Calculated properties

r²SCAN+rVV10//rev-vdW-DF2 run on the reaction Ru(EtCp)2* + H* → Ru(EtCp)* + EtCpH* on Al-terminated RuAl(100) precovered with 13.6 H per nm², 1.61 nm² cell, EtCpH: 1-ethylcyclopentadiene (remark: the same calculation in rev-vdW-DF2 missed its lab check on clean surfaces' barriers; only an estimate, as no saddle converged) finished: ETS − EIS, with the reactants adsorbed separately as the initial state = 1.65 eV
harmonic transition-state theory on r²SCAN+rVV10//rev-vdW-DF2 run on the reaction PtF6* + Si(CH3)3* → PtF5* + SiF(CH3)3* on Pt(111) (remark: the same calculation in rev-vdW-DF2 missed its lab check on barriers; the saddle is only one stage's, and another may be higher; a lower minimum lies just before the saddle; DFT didn't follow the whole path) finished: log10 of the forward rate constant in s⁻¹ at 200 °C, per site at unit coverages = 4.9, log10 of the forward rate constant in s⁻¹ at 300 °C, per site at unit coverages = 6.2, log10 of the forward rate constant in s⁻¹ at 400 °C, per site at unit coverages = 7.2
PBEsol run on Ru [P6_3/mmc, #194], Si atom adsorption on the (0001) surface, unreconstructed vicinal (01-19), alternating A and B steps, mean terrace width 10.5 Å, Si at the A step (close-packed, square microfacet), one per 8.1 Å of step, bonded to 2 step-foot, 2 step-edge and 1 terrace Ru finished: vertical distance above the unrelaxed step edge = -0.30 angstrom, signed horizontal distance from the ideal, unrelaxed step edge (downhill positive) = 2.07 angstrom, minimum Si-Ru distance = 2.40 angstrom
r²SCAN on HSE06 geometries run on Si, substitutional Zn atom adjacent to the Li interstitial (Zn_{Si}–Li_{i}), charge 0, spin 1/2, about C1 symmetry, nucleus: Si with 4 Si at 2.36 to 2.37 Å, 5.91 Å from the atom with the most spin (remark: probably depends on the cell's size; the isotropic part lacks core polarization) finished: isotropic part of the ²⁹Si hyperfine tensor = -8.56 MHz, A_dip(²⁹Si) (A∥ = A_iso + 2A_dip) = -4.14 MHz
r2SCAN run on sapphire (Al2O3), C-for-O substitution adjacent to a C-for-O substitution (C_{O}–C_{O}), minimum-energy configuration at every charge state (remark: the supercell may bias an open shell's anisotropy; not checked against measurements) finished: slope of the defect formation energy versus biaxial strain in the (001) plane (tensile positive) for charge state 0 = -300 meV/%, dE_f/dε for uniaxial stress ∥ [100] (ε > 0 in tension, q = 0, min. over orientations) = -136 meV/%, strain derivative of the defect formation energy for uniaxial stress along [100] (tensile strain positive), charge state 0, maximum over defect orientations = -68 meV/%
r²SCAN+rVV10 run on amorphous SiO2 slab bearing 4.1 OH per square nanometer of surface, gain peak (mostly the O-H stretch of hydrogen-bonded OH bonded to Si) in the infrared difference spectrum (after less before, reacting groups only, field normal to the surface, 20 cm-1 line width) of the step O-H* + O-HfI3* → (O)2HfI2* + HI (earlier: HfI4 binds at O-H and loses I as HI), 1.5 nm² surface cell (remark: such values missed their lab check in r2SCAN+rVV10; one small patch, and a learned potential made the glass; the product may have lower forms) finished: ω_harm = 3568 cm^-1
optB88-vdW on rev-vdW-DF2 geometries run on clean Rh(111), ordered monolayer of the alcohol C4H10O (R-OH → RO* + ½ H2, R = butyl), molecular coverage 5.36 nm⁻², 1 per periodic cell (remark: this kind of calculation missed its lab check; such changes were mostly too negative; noisy by about 0.05 eV) finished: coating-induced work function change = -1.60 eV
DD-PBE0 on HSE06 geometries run on AlN, Ta-for-Al substitution (Ta_{Al}), charge +1, spin 1/2, about Cs symmetry, nucleus: Al with 4 N at 1.87 to 1.91 Å, 3.03 Å from the atom with the most spin finished: spin-up minus spin-down electron count in the atom's Voronoi cell = 0.011 electrons
LAK on r²SCAN geometries run on amorphous In-Ga-Zn oxide (In:Ga:Zn = 5:1:3), In atom (bonded to 5 O; 2.07 Å from the defect) at an O vacancy with one H 3.7 Å away (charge +1; as H on metal; the missing O was bonded to 3 In and 1 Zn; the metals nearest to the vacant site are Zn at 1.6 Å, In at 2.1 Å, In at 2.6 Å, Zn at 3.0 Å and In at 3.0 Å) (remark: such values missed their lab check, which had only other elements; a learned potential made the glass; the sign means little, as η is near 1) finished: ¹¹⁵In quadrupolar coupling constant C_Q = 181 MHz
r²SCAN on HSE06 geometries run on HfZrO4 [Pc, #7], Sc-for-Hf substitution adjacent to an Y-for-Zr substitution (Sc_{Hf}–Y_{Zr}), polar orthorhombic phase, Hf and Zr in alternate (001) planes, charge -1, spin 1/2, about C1 symmetry, nucleus: Hf with 7 O at 2.04 to 2.22 Å, 2.17 Å from the atom with the most spin (remark: this charge is never the stable one) finished: spin-up minus spin-down electron count in the atom's Voronoi cell = -0.015 electrons
r²SCAN+rVV10 on rev-vdW-DF2 geometries run on clean Pd(111), ordered monolayer of the thiol C10H5F17S (R-SH → RS* + ½ H2, R = 1H,1H,2H,2H-perfluorodecyl), molecular coverage 3.81 nm⁻², 1 per periodic cell (remark: this kind of calculation missed its lab check; r2SCAN+rVV10's magnetism here may be an artefact; such changes were mostly too negative) finished: coating-induced work function change = 0.20 eV
RPBE on r²SCAN geometries run on TiSi2 [Cmcm, #63], Sb diffusing by the vacancy mechanism, substituting for Si, with an Si vacancy partner, cell setting a < c < b, rich conditions bounded by the elemental phases or by spontaneous vacancy formation, other compounds neglected (remark: the same calculation in r2SCAN missed its lab check; diffusion in real samples may be far faster) finished: diffusion activation energy at the equilibrium vacancy concentration under Ti-rich conditions = 0.39 eV, diffusion activation energy at the equilibrium vacancy concentration under Si-rich conditions = 1.07 eV